At the PBE0-D3(BJ) level, the gas-phase reaction Co(acac)2 → Co(acac) + acac (acac: acetylacetonato) shows a Co-O distance to the leaving ligand in the reactant of 1.932 Å, a total Wiberg-Mayer bond order to the leaving ligand of 0.61, a Bader charge on the leaving ligand in the reactant of -0.70 e and an electronic dissociation energy to unrelaxed fragments of 525 kJ/mol.
At the PBE0-D3(BJ) level, the gas-phase reaction CoCl2(OMe2) → CoCl2 + Me2O shows a Co-O distance to the leaving ligand in the reactant of 2.037 Å, a total Wiberg-Mayer bond order to the leaving ligand of 0.21, a relaxed force constant of the bond that breaks of 92 N/m, a Bader charge on the leaving ligand in the reactant of 0.07 e and an electronic dissociation energy to unrelaxed fragments of 107 kJ/mol.